Simulation summary

r2SCAN run on rhombohedral Sr6YAlB6O18 (#148) finished: hole self-trapping energy = 0.97 eV, depth of the self-trapped hole's level = 2.29 eV
HSE06 run on monoclinic Ga2Be4MgSi2N8 (#13) finished: theoretical least direct gap = 4.07 eV
r²SCAN+rVV10 with independent particles and HSE06's gap, where absorption reaches 1 per μm run on CaFe4(AsO4)2(SO4)4 (P-1), gap: HSE06, wavelength: 589, thickness: 500 (remark: by direct transitions alone, 0.04 eV above the indirect gap) finished: photon energy at which absorption reaches 1 per μm = 3.81 eV
r2SCAN run on HgScHf2N2 (P63/mmc), (10-11) surface finished: surface energy = 1.76 J/m²
r2SCAN run on monoclinic HfAs2O7 (#5) finished: formation energy = -2.06 eV per atom
HSE06 run on hexagonal Ti4Rb5O6F9 (#194) finished: theoretical least direct gap = 4.55 eV, theoretical band gap with spin-orbit coupling = 4.54 eV, density = 4.19 g/cm³, energy above competing phases = 22 meV/atom
r²SCAN+rVV10 run on tetragonal CuScCs2P2 (#115) finished: bulk modulus = 28 GPa
r2SCAN run on monoclinic TiZr2Ba2O8 (#8) finished: shear modulus = 72 GPa, Young's modulus = 187 GPa
r2SCAN run on aragonite-type SmBO3, H at an interstitial site (remark: 4f moments left out) finished: binding energy of one added H atom = -2.80 eV, volume that one added H atom takes up = 4.1 Å³, change of the cell's net moment with one H atom added = 1 μB
r²SCAN+rVV10 run on Mo2CCl2 (P-3m1) finished: largest atomic moment = 0.77 μB, magnetisation = 0.00 T, lead of parallel spins over the best other order = -56 meV per magnetic atom
r2SCAN run on hexagonal ZrMgAs2 (#186), (10-10) surface plane finished: work function = 4.86 eV
rev-vdW-DF2 run on NbO2(NO3) (C2/c) finished: density = 3.47 g/cm³, energy above competing phases = 21 meV/atom